First-principles data

Crystal  Case  Method  Remark  Result
TiN(111), with a full layer of O in the places of the next N, and H on one O in three, carrying the product of O-H* + Mo(MeCp)(CO)2(NO) → O-Mo(CO)2(NO)* + MeCpH  reaction Mo(CO)2(NO)* + H2 → Mo(CO)(NO)(H2)* + CO, 0.93 nm² of surface per supercell  rev-vdW-DF2//r2SCAN+rVV10  not checked against measurements  final-state energy with products adsorbed, relative to reactants at infinite separation 1.02 eV; reaction energy between isolated reactants and isolated products 1.23 eV; desorption energy E_des of the gas-phase product 0.20 eV
bare amorphous HfO2  tricarbonyl(2,3-dimethylbutadiene)ruthenium adsorbed, 1.19 nm² cell  ωB97M-V//r2SCAN+rVV10  not checked against measurements; one patch of a glass that a learned potential made  adsorption energy for molecular (undissociated) adsorption, negative if favourable -1.36 eV
clean Ru(0001)  reaction Hf(MeCp)2Me(OMe) → C14H19HfO* + H* (by C-H scission; Hf(MeCp)2Me(OMe) = methoxo(methyl)bis(methylcyclopentadienyl)hafnium), A = 1.01 nm², P = 10 Pa  transition-state theory on optB88-vdW//r2SCAN+rVV10  r2SCAN+rVV10 missed its lab check on sticking probabilities; crowded by its periodic images; other bonds change too  log10 k_r (reverse reaction, k_r in s⁻¹) at 250 °C 4.9; log10 of the reaction probability per impingement at T = 250 °C 0.0
amorphous SiO2 surface with an OH density of 4.1 nm⁻²  reaction O-[C3H9Si]* + Si(NCO)4 → O-Si(NCO)3* + [C3H9Si]NCO at a full inhibitor layer of (dimethylamino)trimethylsilane (bound by SiMe3(NMe2) + H* → SiC3H9* + C2H7N; 2.8 per nm²), less one molecule per cell,, A = 1.45 nm², P = 10 Pa  transition-state theory on optB88-vdW//r2SCAN+rVV10  not checked against measurements; one patch of a glass that a learned potential made; the slab has a lower form; with estimated vibrations  log10 of the forward rate constant from the adsorbed state (s⁻¹) at 250 °C -12.4
bare W(110)  tetrakis(ethylmethylamido)hafnium adsorbed on a full inhibitor layer of butanethiol (bound by BuSH → C4H9S* + ½ H2; 6.1 per nm²), less one molecule per cell,, 1.48 nm² cell  optB88-vdW//r2SCAN+rVV10  not checked against measurements; the reference layer relaxed to a lower form  adsorption energy for molecular (undissociated) adsorption, negative if favourable -0.97 eV
clean Cu(100)  reaction [C4H9S]* + Hf(NMe2)4 → NMe2* + [C4H9S]Hf(NMe2)3* (Hf(NMe2)4 = tetrakis(dimethylamido)hafnium) at a full inhibitor layer of butanethiol (bound by BuSH → C4H9S* + ½ H2; 5.9 per nm²), A = 1.01 nm², P = 10 Pa  transition-state theory on r2SCAN+rVV10  not checked against measurements; a higher saddle may lie on the way; a product has no bond to the surface, and might desorb; a surface atom is drawn up, over an unknown barrier; an inhibitor lifts off the surface, over an unknown barrier; from a constrained structure, not a true saddle; includes a rearrangement of the surface; the product can fall back, so it assumes a further step that takes 1 s; the separated products may be too high; the top may be a constrained point on the way into the layer; with estimated vibrations  log10 of the site-normalized net reaction rate in s⁻¹ at 150 °C, with competing channels neglected -40.1; log10 of the site-normalized net reaction rate in s⁻¹ at 250 °C, with competing channels neglected -36.0; log10 of the site-normalized net reaction rate in s⁻¹ at 350 °C, with competing channels neglected -33.2